When the La-Zn compound La$_3$Zn$_{22}$ in I4$_1$/amd, No. 141 is calculated with DFT-r2SCAN, the orbital-resolved DOS at E$_F$ for La 5d (eV⁻¹ per La atom) is 0.78, the orbital-resolved DOS at E$_F$ for La 4f (eV⁻¹ per La atom) is 0.10 and the orbital-resolved DOS at E$_F$ for Zn 3d (eV⁻¹ per Zn atom) is 0.006.
We ran DFT-r2SCAN on Au3GaSn in C2/m and found that its orbital-resolved DOS at E$_F$ for Au 5d (eV⁻¹ per Au atom) is 0.087, its orbital-resolved DOS at E$_F$ for Ga 4s (eV⁻¹ per Ga atom) is 0.12, its orbital-resolved DOS at E$_F$ for Ga 4p (eV⁻¹ per Ga atom) is 0.33, its orbital-resolved DOS at E$_F$ for Sn 5s (eV⁻¹ per Sn atom) is 0.10 and its orbital-resolved DOS at E$_F$ for Sn 5p (eV⁻¹ per Sn atom) is 0.41.
When the calcium palladium antimonide Ca$_2$Pd$_6$Sb$_3$ in P$\bar{6}$2m, No. 189 is calculated with DFT-r2SCAN, the orbital-resolved DOS at E$_F$ for Ca 3d (eV⁻¹ per Ca atom) is 0.20, the orbital-resolved DOS at E$_F$ for Pd 4d (eV⁻¹ per Pd atom) is 0.18, the orbital-resolved DOS at E$_F$ for Sb 5s (eV⁻¹ per Sb atom) is 0.032 and the orbital-resolved DOS at E$_F$ for Sb 5p (eV⁻¹ per Sb atom) is 0.27.
When the calcium rhodium copper germanide CaRhCuGe$_2$ in I$\bar{4}$m2, No. 119 is calculated with DFT-r2SCAN, the orbital-resolved DOS at E$_F$ for Ca 3d (eV⁻¹ per Ca atom) is 0.38, the orbital-resolved DOS at E$_F$ for Rh 4d (eV⁻¹ per Rh atom) is 0.90, the orbital-resolved DOS at E$_F$ for Cu 3d (eV⁻¹ per Cu atom) is 0.19, the orbital-resolved DOS at E$_F$ for Ge 4s (eV⁻¹ per Ge atom) is 0.045 and the orbital-resolved DOS at E$_F$ for Ge 4p (eV⁻¹ per Ge atom) is 0.45.
When Ca2NiRhGe2 in P-4m2 is calculated with DFT-r2SCAN, the orbital-resolved DOS at E$_F$ for Ca 3d (eV⁻¹ per Ca atom) is 0.46, the orbital-resolved DOS at E$_F$ for Ni 3d (eV⁻¹ per Ni atom) is 0.53, the orbital-resolved DOS at E$_F$ for Rh 4d (eV⁻¹ per Rh atom) is 0.61, the orbital-resolved DOS at E$_F$ for Ge 4s (eV⁻¹ per Ge atom) is 0.028 and the orbital-resolved DOS at E$_F$ for Ge 4p (eV⁻¹ per Ge atom) is 0.49.
When UCuP2 in I4/mmm is calculated with DFT-r2SCAN, the orbital-resolved DOS at E$_F$ for U 6d (eV⁻¹ per U atom) is 0.25, the orbital-resolved DOS at E$_F$ for U 5f (eV⁻¹ per U atom) is 1.81, the orbital-resolved DOS at E$_F$ for Cu 3d (eV⁻¹ per Cu atom) is 0.044 and the orbital-resolved DOS at E$_F$ for P 3p (eV⁻¹ per P atom) is 0.18.
When the titanium manganese silicide TiMnSi$_4$ in P2, No. 3 is calculated with DFT-r2SCAN, the orbital-resolved DOS at E$_F$ for Ti 3d (eV⁻¹ per Ti atom) is 0.76, the orbital-resolved DOS at E$_F$ for Mn 3d (eV⁻¹ per Mn atom) is 0.69 and the orbital-resolved DOS at E$_F$ for Si 3p (eV⁻¹ per Si atom) is 0.12.
When the calcium palladium arsenide CaPdAs$_2$ in Cmcm, No. 63 is calculated with DFT-r2SCAN, the orbital-resolved DOS at E$_F$ for Ca 3d (eV⁻¹ per Ca atom) is 0.15, the orbital-resolved DOS at E$_F$ for Pd 4d (eV⁻¹ per Pd atom) is 0.29, the orbital-resolved DOS at E$_F$ for As 4s (eV⁻¹ per As atom) is 0.036 and the orbital-resolved DOS at E$_F$ for As 4p (eV⁻¹ per As atom) is 0.37.
When Y2Sc2Ge2C in I4/mmm is calculated with DFT-r2SCAN, the orbital-resolved DOS at E$_F$ for Y 4d (eV⁻¹ per Y atom) is 0.11, the orbital-resolved DOS at E$_F$ for Sc 3d (eV⁻¹ per Sc atom) is 0.050, the orbital-resolved DOS at E$_F$ for Ge 4s (eV⁻¹ per Ge atom) is 0.001, the orbital-resolved DOS at E$_F$ for Ge 4p (eV⁻¹ per Ge atom) is 0.019 and the orbital-resolved DOS at E$_F$ for C 2p (eV⁻¹ per C atom) is 0.014.
We ran DFT-r2SCAN on Sc2Pd3Zn4 in C2/m and found that its orbital-resolved DOS at E$_F$ for Sc 3d (eV⁻¹ per Sc atom) is 0.53, its orbital-resolved DOS at E$_F$ for Pd 4d (eV⁻¹ per Pd atom) is 0.13 and its orbital-resolved DOS at E$_F$ for Zn 3d (eV⁻¹ per Zn atom) is 0.005.
When the Y-Cu-Zn compound YCu$_5$Zn$_7$ in Imm2, No. 44 is calculated with DFT-r2SCAN, the orbital-resolved DOS at E$_F$ for Y 4d (eV⁻¹ per Y atom) is 1.53, the orbital-resolved DOS at E$_F$ for Cu 3d (eV⁻¹ per Cu atom) is 0.13 and the orbital-resolved DOS at E$_F$ for Zn 3d (eV⁻¹ per Zn atom) is 0.010.
We ran DFT-r2SCAN on the La-Al compound La$_3$Al$_{11}$ in Immm, No. 71 and found that its orbital-resolved DOS at E$_F$ for La 5d (eV⁻¹ per La atom) is 0.31, its orbital-resolved DOS at E$_F$ for La 4f (eV⁻¹ per La atom) is 0.088 and its orbital-resolved DOS at E$_F$ for Al 3p (eV⁻¹ per Al atom) is 0.15.
When the gold indium bismuth antimonide Au$_4$InBiSb$_2$ in I4/mmm, No. 139 is calculated with DFT-r2SCAN, the orbital-resolved DOS at E$_F$ for Sb 5p (eV⁻¹ per Sb atom) is 0.67.
When Y2Ni4ZnP3 in P-4m2 is calculated with DFT-r2SCAN, the orbital-resolved DOS at E$_F$ for Y 4d (eV⁻¹ per Y atom) is 0.46, the orbital-resolved DOS at E$_F$ for Ni 3d (eV⁻¹ per Ni atom) is 0.49, the orbital-resolved DOS at E$_F$ for Zn 3d (eV⁻¹ per Zn atom) is 0.014 and the orbital-resolved DOS at E$_F$ for P 3p (eV⁻¹ per P atom) is 0.26.
When the La-Rh-Sn compound La$_2$RhSn$_2$ in C2/m, No. 12 is calculated with DFT-r2SCAN, the orbital-resolved DOS at E$_F$ for La 5d (eV⁻¹ per La atom) is 0.40, the orbital-resolved DOS at E$_F$ for La 4f (eV⁻¹ per La atom) is 0.065, the orbital-resolved DOS at E$_F$ for Rh 4d (eV⁻¹ per Rh atom) is 0.35, the orbital-resolved DOS at E$_F$ for Sn 5s (eV⁻¹ per Sn atom) is 0.018 and the orbital-resolved DOS at E$_F$ for Sn 5p (eV⁻¹ per Sn atom) is 0.38.
When the Sc-Zr-Fe compound ScZrFe$_2$ in Fm$\bar{3}$m, No. 225 is calculated with DFT-r2SCAN, the orbital-resolved DOS at E$_F$ for Sc 3d (eV⁻¹ per Sc atom) is 0.40, the orbital-resolved DOS at E$_F$ for Zr 4d (eV⁻¹ per Zr atom) is 0.51 and the orbital-resolved DOS at E$_F$ for Fe 3d (eV⁻¹ per Fe atom) is 1.57.